We ran ωB97M-V//ωB97X-D3(BJ) on the gas-phase reaction MoH2Cp2 + Si(OOH)(OSiH3)3 → MoH(OOSi(OSiH3)3)Cp2 + H2 (second reactant: a molecular model of a hydroperoxide; surface modeled: silica) (remark: not checked against measurements; another of the model's groups binds in the highest saddle, which may lie too low) and found that its activation enthalpy ΔH‡ at 298 K for the singlet pathway from isolated reactants is 122.2 kJ/mol.
When the gas-phase oxidative addition Mo(CH2CHCHCH2)2 + HI → MoH(CH2CHCHCH2)2I is calculated with PBE0-D3(BJ)//ωB97X-D3(BJ) (remark: the same calculation in ωB97M-V missed its lab check on activation energies), the enthalpy barrier at 298 K with respect to the free reactants on the triplet potential energy surface is -10.2 kJ/mol.
We ran r²SCAN-D4//ωB97X-D3(BJ) on the gas-phase oxidative addition MoCl4 + H2S → MoH(SH)Cl4 (remark: the same calculation in ωB97M-V missed its lab check on activation energies) and found that its enthalpy barrier at 298 K with respect to the free reactants on the triplet potential energy surface is 202.9 kJ/mol.
We ran ωB97M-V//ωB97X-D3(BJ) on the gas-phase oxidative addition of Si$_{2}$H$_{6}$ to Rh(Me-amd)(CO)$_{2}$, giving Rh(Me-amd)(SiH$_{3}$)$_{2}$(CO)$_{2}$ (Me-amd: N,N'-dimethylacetamidinate) (remark: this method missed its lab check on activation energies) and found that its activation enthalpy ΔH‡ at 298 K for the singlet pathway from isolated reactants is 40.4 kJ/mol.
When the gas-phase reaction As(iPr)3 → AsH(iPr)2 + propene is calculated with r²SCAN-D4//PBE0-D3(BJ) (remark: not checked against measurements), the ΔH‡_298K for a single step is 232.2 kJ/mol.
We ran r²SCAN-D4//ωB97X-D3(BJ) on the gas-phase abstraction Ga(C2H5)3 + Cl → Ga(CH3CH)(C2H5)2 + HCl (remark: the same calculation in ωB97M-V missed its lab check on activation energies; the saddle lies below the separated products) and found that its activation enthalpy at 298 K relative to the separated reactants on the doublet surface is -92.0 kJ/mol.
When the gas-phase ligand exchange SiHCl$_{3}$ + Si(CH$_{3}$)$_{3}$(N(CH$_{3}$)$_{2}$) → SiCl$_{3}$N(CH$_{3}$)$_{2}$ + SiH(CH$_{3}$)$_{3}$ is calculated with r²SCAN-D4//ωB97X-D3(BJ) (remark: not checked against measurements), the activation enthalpy ΔH‡ at 298 K for the singlet pathway from isolated reactants is 94.0 kJ/mol.
We ran PW6B95-D3(BJ)//ωB97X-D3(BJ) on the gas-phase proton-transfer reaction SiH$_{3}$Br + H$_{2}$ → SiH$_{4}$ + HBr (remark: the same calculation in ωB97M-V missed its lab check on activation energies) and found that its activation enthalpy ΔH‡ at 298 K for the singlet pathway from isolated reactants is 216.0 kJ/mol.
When the gas-phase oxidative addition Ru(CH2CHCH2)2 + NH3 → RuH(CH2CHCH2)2(NH2) is calculated with ωB97M-V//ωB97X-D3(BJ) (remark: this method missed its lab check on activation energies), the activation enthalpy ΔH‡ at 298 K for the singlet pathway from isolated reactants is 20.2 kJ/mol.
We ran PW6B95-D3(BJ)//ωB97X-D3(BJ) on the gas-phase proton-transfer reaction GeClI$_{3}$ + HI → GeI$_{4}$ + HCl (remark: the same calculation in ωB97M-V missed its lab check on activation energies) and found that its activation enthalpy ΔH‡ at 298 K for the singlet pathway from isolated reactants is 127.3 kJ/mol.
We ran r²SCAN-D4//ωB97X-D3(BJ) on the gas-phase oxidative addition of SiH$_{4}$ to Pt(CH$_{2}$CHCH$_{2}$)$_{2}$ to form PtH(CH$_{2}$CHCH$_{2}$)$_{2}$(SiH$_{3}$) (remark: the same calculation in ωB97M-V missed its lab check on activation energies) and found that its activation enthalpy ΔH‡ at 298 K for the singlet pathway from isolated reactants is 29.2 kJ/mol.
When the gas-phase proton-transfer reaction WCl$_{5}$ + HBr → WBrCl$_{4}$ + HCl is calculated with CCSD(T)//ωB97X-D3(BJ) (remark: the same calculation in ωB97M-V missed its lab check on activation energies; strong spin-orbit coupling is left out; its basis overbinds saddles with such heavy atoms, so the barrier is probably too low), the activation enthalpy at 298 K relative to the separated reactants on the doublet surface is 6.0 kJ/mol.